DFT results

[MACE-MPA-0 (machine-learned potential)] Al2NP in R3m: volume = 15.2 Å³ per atom
[PET-OMAD-S (machine-learned potential)] rhombohedral Hf₆SnC (hafnium tin carbide) in R-3: volume = 19.6 Å³ per atom